Simulation summary

We ran HSE06 on tin incorporated on the zinc sublattice (site 1 of 3) in Ca$_2$Zn$_4$InGa$_3$ [C222] (1 in 12) and found that its substitutional energy is -0.05 eV.